Computed values

Q: What does HSE06-D3(BJ)//r2SCAN+rVV10 give for the etch step (*O)SiF3 + HF(g) → *OH + SiF4(g) (HF breaking the last Si-O back bond; once the site has reacted with 2 HF) on OH-terminated a-SiO2, 4.1 OH/nm² (initial Si site coordination: 3 F at 1.56/1.57/1.57 Å + 1 O at 1.60 Å, A_cell = 1.45 nm²) (remark: r2SCAN+rVV10 missed its lab check on barriers; a lower path may exist; one patch of a glass that a learned potential made; one site of one small amorphous model; the surface is metastable, as it has a lower form)?
A: The ΔE‡ relative to the adsorbed state is 1.42 eV.

Q: What does r2SCAN+rVV10 give for the etch step Cl2(g) → Cl (on a further Ge) + Cl (on a further Ge), with the surface's Ge-Ge and Ge-Ge parted, and Ge-H formed (the first reaction of Cl2 near the Ge-Ge back bond of (*Ge)2GeCl2; once the site has reacted with 1 HCl) on (111)-oriented germanium in which every top surface atom carries one H atom (periodic slab with a lateral area of 1.25 nm²) (remark: this method missed its lab check on barriers; a lower path may exist; another bond may react more easily)?
A: The intrinsic activation barrier (referenced to the adsorbed reactants) is 0.58 eV, the saddle-point energy relative to the separated-reactant asymptote is 0.27 eV, the backward activation energy Ea,b is 1.25 eV and the overall energy barrier (largest rise from any state to a later one) is 0.58 eV.